Computed values

Crystal; Symmetry; System; Functional; Result
SrCu2Sb2; P4/nmm; r2SCAN structure; r²SCAN+SOC; "areal ballistic conductance for transport normal to the (001) plane 0.157 ×10¹⁵ S/m²; areal ballistic conductance for transport normal to the (100) plane 0.476 ×10¹⁵ S/m²; areal ballistic conductance for transport normal to the (110) plane 0.415 ×10¹⁵ S/m²; areal ballistic conductance for transport normal to the (101) plane 0.443 ×10¹⁵ S/m²; areal ballistic conductance for transport normal to the (111) plane 0.403 ×10¹⁵ S/m²"
β-Si₃N₄; -; defect pair of a hafnium-on-silicon substitution and a magnesium-on-silicon substitution, charge 0, C1 symmetry, local vibrational mode: the highest of 4, mostly of atoms other than the defect's Mg; DFT-r2SCAN; "modal KE fraction (N neighbour, 1.90 Å from defect Mg) 0.69; fraction of the mode's kinetic energy on a nearby Si atom (larger contribution of 2 such atoms) 0.09; fraction of the mode's kinetic energy on a nearby Si atom (smaller contribution of 2 such atoms) 0.07; modal KE fraction (N neighbour, 1.92 Å from defect Mg) 0.03"